First-principles data

r²SCAN+rVV10 shifted to the HSE06 gap run on tetragonal FrNa2SbS4 (I-42m) finished: ordinary refractive index at 589 nm = 2.08, refractive index along the c axis at 589 nm = 2.06
r²SCAN+U run on LaYCo2O6 (Pmc21) finished: dE_g/dP = 1.7 meV/GPa, theoretical volumetric deformation potential of the energy gap = -0.35 eV, theoretical change in the smallest direct energy gap per unit volumetric strain = -0.25 eV, bulk modulus −V(∂P/∂V) = 203 GPa
r²SCAN+rVV10 run on monoclinic C14H8N6Ni2 (C2/c) finished: Pugh ratio (K/G) = 2.25, longitudinal sound velocity = 4.45 km s⁻¹, v_t = 2.35 km s⁻¹, mean sound velocity v_m = 2.63 km s⁻¹, Debye temperature = 358 K, minimal lattice thermal conductivity (k_min) = 1.1 W/mK
r²SCAN run on Zn3(BO3)2 (P-1) finished: zinc 3d occupation number per atom = 9.9, centre of gravity of the occupied Zn 3d states with respect to the top of the valence band = -4.24 eV, boron 2p occupation number per atom = 1.0, centre of gravity of the occupied B 2p states with respect to the top of the valence band = -4.81 eV, oxygen 2p occupation number per atom = 5.2, centre of gravity of the occupied O 2p states with respect to the top of the valence band = -3.29 eV
r²SCAN+rVV10 run on orthorhombic InSbTe3 (Pnma) finished: hole effective mass along [010] = 0.24 m0, hole effective mass along c = 1.2 m0, m_h* along a = 1.2 m0
r²SCAN run on LaCF (C2/m) finished: zz component of the F electric-field-gradient tensor in its principal axis system = 0.84 ×10²¹ V/m², F quadrupolar asymmetry parameter η_Q = 0.26
r²SCAN run on Ca5Mg4Rh4 (I4/m) finished: N_3d(E_F) of Ca in states/(eV·Ca atom) = 0.28, N_4d(E_F) of Rh in states/(eV·Rh atom) = 0.28
r²SCAN+rVV10 run on rhombohedral Cs2Rb2ZnBi2 (R-3m) finished: valence-band hole effective mass within the ab plane = 1.7 m0, hole effective mass along c = 1.3 m0
r²SCAN run on LiPt (P-6m2) finished: reflectivity (450 nm) = 53 %, reflectivity (550 nm) = 58 %, reflectivity (633 nm) = 60 %, reflectivity (650 nm) = 60 %
r²SCAN+rVV10 run on monoclinic HgN2Br2 (C2/m) finished: atomic volume = 27.5 A^3/atom
r²SCAN shifted to the HSE06 gap run on monoclinic LiSrLuS3 (C2/m) finished: RI at 589 nm (5° from the c axis) = 2.31, index of refraction at 589 nm approximately perpendicular to the bc-plane = 2.37, index of refraction for b-polarized light (589 nm) = 2.38
r²SCAN run on orthorhombic SmPd2Si (Pnma) finished: samarium 5d occupation number per atom = 2.1, E_F-referenced center of mass of the occupied Sm 5d partial DOS = -2.89 eV, palladium 4d occupation number per atom = 9.3, E_F-referenced center of mass of the occupied Pd 4d partial DOS = -3.68 eV, silicon 3p occupation number per atom = 3.0, E_F-referenced center of mass of the occupied Si 3p partial DOS = -3.47 eV
HSE06 run on orthorhombic La2CuSnS5 (Cmc21) finished: theoretical band gap = 0.00 eV
r²SCAN+rVV10 run on trigonal Mn2Se3 (P-3m1) finished: shortest Mn–Se distance = 2.49 Å
r²SCAN run on rhombohedral Ti4V9 (R-3m) finished: titanium 3d occupation number per atom = 2.9, E_F-referenced center of mass of the occupied Ti 3d partial DOS = -0.98 eV, vanadium 3d occupation number per atom = 4.0, E_F-referenced center of mass of the occupied V 3d partial DOS = -1.21 eV
r²SCAN+rVV10 run on monoclinic Sr2SnBiP (P21/m) finished: shortest Sn–P distance = 2.60 Å, shortest Sr–P distance = 2.94 Å, shortest Sn–Bi distance = 2.97 Å
r²SCAN+rVV10 run on monoclinic C4H18B2P2 (P21/c) finished: carbon 2p occupation number per atom = 3.6, centre of gravity of the occupied C 2p states with respect to the top of the valence band = -3.87 eV, hydrogen 1s occupation number per atom = 0.8, centre of gravity of the occupied H 1s states with respect to the top of the valence band = -3.70 eV, boron 2p occupation number per atom = 2.8, centre of gravity of the occupied B 2p states with respect to the top of the valence band = -1.00 eV
r²SCAN+U run on monoclinic Ba2Tb2Co4O11 (P2) finished: stiffness coefficient c11 = 241 GPa, stiffness coefficient c12 = 88.8 GPa, stiffness coefficient c13 = 88.4 GPa, stiffness coefficient c22 = 279 GPa, stiffness coefficient c23 = 138 GPa, stiffness coefficient c33 = 237 GPa
r²SCAN run on CaNi2Cu3 (P6/mmm) finished: B_0 = 120 GPa
r²SCAN+rVV10 run on trigonal WMo3Te2Se2S4 (P3m1) finished: reflectivity (450 nm) = 45 %, reflectivity (550 nm) = 41 %, reflectivity (633 nm) = 40 %, reflectivity (650 nm) = 40 %
r²SCAN+rVV10 run on orthorhombic C10H10AuCl5N2 (Ibam) finished: theoretical minimum vertical band gap in the presence of SOC = 1.82 eV
r²SCAN+rVV10 run on C14H38N4NiO10 (P-1) finished: dE_g/dP = -203 meV/GPa, theoretical volumetric deformation potential of the energy gap = 3.54 eV, theoretical change in the smallest direct energy gap per unit volumetric strain = 3.52 eV, bulk modulus −V(∂P/∂V) = 17.4 GPa
r²SCAN run on monoclinic ScMoO4Cl (C2/m) finished: ΔE_f = -2.63 eV/atom
r²SCAN run on monoclinic MgAgZn3 (P21/m) finished: volume-normalised absorption cross-section of a small spherical particle in water over 400–700 nm = 9.5 μm²/μm³, volume-normalised absorption cross-section of a small spherical particle in water over 700–1350 nm = 2.9 μm²/μm³